Formula	Space group	System	Theory	Remark	Result	measured
tetragonal Ag2Pd	I4/mmm	(001) facet, 17.8 Å thick film	r2SCAN+SOC	doubtful	work function 4.31 eV	-
CuAg4	-	slab model of the (0001) surface, film thickness ~11 Å, {111}-oriented with respect to the parent cubic axes, Li in place of the outermost Ag	HISS	-	density of states within about 0.2 eV of the Fermi level 0.311 states/eV per atom	-
In2GaP2As	Cm	(010) surface, 8.2 Å film	r2SCAN+D3(BJ)-ATM	-	surface energy 0.78 J/m²	-
β-AlPt	-	-	DFT (r2SCAN)	-	lattice constant a 3.066 Å; density 12.80 g/cm³; mean distance to the nearest neighbour 2.655 Å; mean distance from Pt to its 8 nearest neighbours 2.655 Å	AlPt (P213): density 12.8 g/cm³ (X-ray)
rhombohedral Zn2Au4ScMg	R-3m	neutral Mg_Zn, 32 atoms per supercell	optB88-vdW	-	density of states within about 0.4 eV of the Fermi level 0.358 states/eV per atom	-
cubic RuCa2H6	Fm-3m	(111) facet, 12.3 Å thick film	hybrid DFT (HSE06)	-	electron affinity 0.86 eV	-
monoclinic aluminium oxide	Pm	N_O (site 8 of 9), 1/18 substitution	MS-PBEl	doubtful: it includes the strain energy of another functional's geometry	substitution energy 5.08 eV	-
HfZr2N3	P-6m2	neutral N interstitial, 48-atom cell, from the pure elements	DFT (r2SCAN)	-	formation energy 2.80 eV	-